Computed values

r2SCAN+rVV10 gives Be-alloyed rock-salt MgO containing 6 Be in place of Mg per 16 formula units (one quasirandom arrangement, vanishing stress tensor, sp. gr. P1) (remark: not checked against measurements; the rock-salt cell is probably only metastable; the rock-salt cell is far from its ideal form) a maximum oxygen offset with respect to its site in the ideal structure of 1.06 Å.
r2SCAN+rVV10 predicts that one Li atom on free-standing pristine monolayer 1H-MoS₂, at 6% biaxial tension (remark: not checked against measurements; assumes that the spin changes freely) has a penetration barrier through the sheet from the landing site of 3.00 eV.
hybrid DFT (HSE06) gives B_Se in ordered Mg₀.₁₂₅Zn₀.₈₇₅Se [F4̄3m] (ordered alloy, 16e, Zn×4 at 2.47 Å on average) (remark: a charge may not be stable; the host's gap may be too narrow) an ε(0/+) − Ev of 1.03 eV, an Ec − ε(0/+) of 1.47 eV, an ε(−/0) − Ev of 1.19 eV and an Ec − ε(−/0) of 1.31 eV.
HSE06-D3(BJ)//r2SCAN+rVV10 predicts that the etch step (*O)SiF3 + HCl(g) + NH3(g) → *OH + NH3(g) + SiClF3(g) (HCl breaking the last Si-O back bond, with NH3 as the proton's relay; once the site has reacted with 1 HF) on geminal-silanol-terminated α-quartz SiO₂(0001) (9.7 OH nm⁻²) (1.44 nm² supercell) (remark: r2SCAN+rVV10 missed its lab check on barriers; a barrierless path may exist; a higher saddle may lie on the way; the saddle covers only a later part of the step) has an energy of the transition state with respect to the infinitely separated reactants of 0.29 eV.
binary-encounter-Bethe (BEB) theory on G0W0 levels//ωB97X-D3(BJ) predicts that gaseous SeOCl (name: chlorooxoselenium) (remark: not checked against measurements) has a σ_ion (total, electron impact, 10 eV) of 0.0179 Å², a σ_ion (total, electron impact, 12 eV) of 0.182 Å², a σ_ion (total, electron impact, 15 eV) of 1.11 Å², a σ_ion (total, electron impact, 20 eV) of 3.09 Å², a σ_ion (total, electron impact, 30 eV) of 5.81 Å² and a σ_ion (total, electron impact, 50 eV) of 8.09 Å².
HSE06 on r2SCAN geometries predicts that an O atom (bonded to 1 In and 2 Ga; 3.01 Å from the defect) at interstitial H (charge +1; as a hydroxyl; nearest metals Ga at 2.4 Å, In at 2.6 Å, Ga at 2.9 Å, In at 2.9 Å and In at 3.1 Å) in amorphous In-Ga mixed oxide with a molar In-to-Ga ratio of 2:1 (remark: such values missed their lab check; a learned potential made the glass) has a C_Q (e²qQ/h) of ¹⁷O of 2.67 MHz.
rev-vdW-DF2//r2SCAN+rVV10 gives the ligand transfer F* + Al(CH3)3 → CH3* + AlF(CH3)2, which hands CH3 to a top Hf atom (originally bonded to 5 F and 3 O) on fluorinated monoclinic HfO₂(1̄11) surface at a F coverage of 18.3 nm⁻² (surface unit cell of 1.31 nm²) (remark: r2SCAN+rVV10 missed its lab check on barriers; a higher saddle may lie on the way; a more strongly bound state lies off this path; the starting site has a lower form; the surface is metastable, as it has a lower form) an effective barrier including desorption, defined as the largest rise from any state to a later state of 1.41 eV.
RPBE//rev-vdW-DF2 predicts that adsorbed Al(CH₃)F on Al-terminated Ni₂Al₃(101̄1) (remark: the same calculation in rev-vdW-DF2 missed its lab check) has an energy of formation from Al(s), CH₄(g), HF(g) and H₂(g) of -1.41 eV.
ωB97M-V/SMD//B3LYP-D4 gives the aqueous oxidation of the Ge-Si bond of GeH2(OH)-SiH3 (a cluster model of SiGe) by H2SO5 (3 further explicit waters, etchant at 1 mol/L, its parts already together, multistep oxidation) (remark: this method missed its lab check; ωB97M-V's barriers for Ge and SiGe are far above those from measured etch rates) a gas-phase electronic energy term in the Gibbs free energy barrier ΔG‡ at 25 °C of 18.8 kJ mol⁻¹, an implicit solvation contribution to the free energy barrier at 25 °C of 5.2 kJ mol⁻¹, a zero-point correction to the Gibbs free energy barrier at 25 °C of 4.5 kJ mol⁻¹, a thermal contribution to the activation enthalpy (excluding zero-point energy) at 25 °C of -1.7 kJ mol⁻¹ and an entropic contribution (−TΔS‡) to the Gibbs free energy of activation at 25 °C of 56.1 kJ mol⁻¹.
LAK + Landauer transport gives Mo_Al substitutional defect at the θ-CuAl₂ (211) twin interface (2.71 solute atoms/nm²) (remark: the same calculation in r2SCAN missed its lab check on pure metals' clean boundaries; may include another fault beside the boundary; may not be converged) an added area-specific resistance vs. the undoped boundary of 0.356 fΩ m², an area-normalized resistance of 1.30 fΩ m², a mean probability of electron backscattering at the interface of 54.9 % and a Landauer conductance per unit cross-sectional area of 0.4208 ×10¹⁵ S/m².
DFT (r2SCAN) predicts that a Ga atom (bonded to 5 O; to 4 O without the defect; 3.93 Å from the defect) at interstitial H (charge +1; as a hydroxyl; nearest metals Zn at 2.3 Å, Zn at 2.4 Å, Zn at 2.4 Å, Ga at 2.6 Å and Zn at 3.1 Å) in amorphous Ga-Zn mixed oxide with a molar Ga-to-Zn ratio of 1:5 (remark: not checked against measurements; a learned potential made the glass; includes a lasting rearrangement of the glass; without the cell's charged background, about 0.2 eV higher per unit of positive charge; with the core hole its sign may differ) has an initial-state gallium 1s core-electron binding energy minus its mean value in the film without defects of 0.19 eV and an initial-state Ga 1s core-level shift (CLS) from the same atom's binding energy in the pristine structure of 0.05 eV.
binary-encounter-Bethe (BEB) theory on G0W0 levels//ωB97X-D3(BJ) predicts that gaseous IrH (name: iridium monohydride) (remark: not checked against measurements) has a σ_ion (total, electron impact, 10 eV) of 0.516 Å², a σ_ion (total, electron impact, 12 eV) of 1.53 Å², a σ_ion (total, electron impact, 15 eV) of 3.09 Å², a σ_ion (total, electron impact, 20 eV) of 5.07 Å², a σ_ion (total, electron impact, 30 eV) of 7.23 Å² and a σ_ion (total, electron impact, 50 eV) of 8.55 Å².